First-principles data

| formula | system | theory | remark | ground-state partial charge on Mo from Bader analysis [e] | QTAIM charge of Mo in the presence of the core hole, including the hole's charge [e] |
|---|---|---|---|---|---|
| pristine Mo(110) | surface Mo atom (bonded to 10 Mo, and to Hf of the adsorbate; level with the adsorbate-free surface's top heavy atom) beside the adsorbed product of the step HfCl4 → HfCl3* + Cl*, θ = 0.89 nm⁻² | r2SCAN on r2SCAN+rVV10 geometries | the product may have lower forms | -0.26 | -0.73 |